Nb_6 cluster on the bare CoSi2(111) surface, Si-Co-Si trilayer termination, lowest flat-lying form by r2SCAN+rVV10 (remark: the flat form isn't level) => shortest Nb-Nb internuclear distance in the cluster 2.59 Å, shortest bond length to surface Si 2.50 Å, sum of the Bader charges of the cluster atoms 3.49 e, sum of the Hirshfeld spin moments of the cluster atoms 2.7 μ_B, adhesion energy relative to the free cluster frozen in its supported geometry (positive = bound) 26.79 eV
4-atom Nb cluster on hydroxylated monoclinic HfO2(-111), with 2.3 terminal OH and 2.3 bridging OH per nm², lowest flat-lying form by r2SCAN+rVV10 => shortest Nb-Nb internuclear distance in the cluster 2.32 Å, shortest bond length to surface O 2.14 Å, sum of the Bader charges of the cluster atoms 0.88 e, sum of the Hirshfeld spin moments of the cluster atoms 0.2 μ_B, adhesion energy relative to the free cluster frozen in its supported geometry (positive = bound) 6.68 eV